Computed values

Formula; Space group; System; Functional; Remark; Result
Sr2LaNbN4; #31; -; HSE06 hybrid DFT; -; "lattice constant a 7.725 Å; lattice parameter b 7.071 Å; c-axis lattice parameter 5.669 Å"
InGa4As2Sb3(11-20); #160; 6.4 Å film; HSE06 hybrid DFT; -; ionisation energy 5.12 eV
CsNaPo(100); #129; 8.0 Å film; HSEsol; -; electron affinity (EA) 2.31 eV
Mn3Fe2Co2; #160; -; MACE-MPA-0 (machine-learned potential); -; K0 139 GPa
Cd2SiO4(001); #70; 8.9 Å film; r2SCAN meta-GGA; -; computed VBM–CBM gap 1.82 eV
Mo3Ru2Ni(11-20); #187; 5.4 Å film; r2SCAN meta-GGA; -; surface formation energy 2.67 J m-2
BeHgS2; #115; substitutional Al on the Hg site (Al_Hg), 1 in 8; GGA-PBEsol; -; ΔE_sub -0.73 eV
L12 MnPt3; #221; substitutional Bi on the Mn site (Bi_Mn), 1 in 8; DFT-LDA; doubtful: it includes the strain energy of another functional's geometry; ΔE_sub 1.21 eV
A15 Mo3Sn; Pm-3n; Au substituting for Mo, 1 in 24; vdW-DF2; -; mean density of states in a window of roughly ±0.4 eV centred on EF 0.729 states/eV per atom
ScCoNiGe2; #119; -; HSE03; -; "mean density of states in a window of roughly ±0.4 eV centred on EF 0.342 states/eV per atom; spin polarization near the Fermi level 5.27 %; max. atomic spin moment ms 1.614 μB"
Ta2Nb4CN5; C2/m; (100) surface, 11.3 Å film; GGA-PBEsol; -; surface formation energy 2.61 J m-2
YAu4Sn(101); #123; 13.5 Å film; DFT-LDA; -; electron work function 4.69 eV